Q: What does DFT (PBEsol) give for Zn$_{3}$Se$_{2}$Te in P-3m1, trigonal?
A: The volume per atom is 19.8 Å^3/atom.

Task: estimate the DFT-LDA result for ordered Hf$_{0.75}$Zr$_{0.25}$O$_{2}$ in P-4m2, tetragonal (+0.8% biaxial strain in the (110) plane).
Answer: effective mass of electrons 0.88 mₑ

Task: estimate the rVV10 result for AgNi3Al4 in P4/mmm.
Answer: computed electronic band gap 0.00 eV

Task: estimate the DFT (r2SCAN) result for SnSi5C6 in C2 (+1.6% biaxial strain in the (100) plane).
Answer: effective mass of electrons 0.29 mₑ

Task: estimate the DFT (PBE) result for Ti$_{4}$Co$_{7}$Ge$_{6}$ in Im-3m, cubic (remark: doubtful).
Answer: electronic density of states near the Fermi level (within about 0.4 eV) 0.591 states/eV per atom

Task: estimate the TASK result for MnZnOS in P3m1 (-2.25% uniaxial strain along [0001], other dimensions held).
Answer: maximum local spin moment 4.522 Bohr magnetons

Q: What does DFT (PBEsol) give for 4H-zinc(II) sulfide?
A: The lattice parameter a is 3.787 Å, the c-axis lattice parameter is 12.40 Å, the calculated density is 4.204 g/cm^3 and the avg. NN distance r$_{NN}$ is 2.320 Å.
In the lab, ZnS (P63mc) shows a = 3.814, c = 12.46 Å (4H). In the lab, ZnS (phase not stated) shows a density of 4100 kg/m³, or 4.1 g/cm³ (Ag-activated scintillator).

Task: estimate the PET-OMat-S+D3(BJ) (machine-learned potential) result for ordered MgSn$_{0.5}$Si$_{0.5}$N$_{2}$ in I-4, tetragonal.
Answer: volume per atom 12.2 Å^3/atom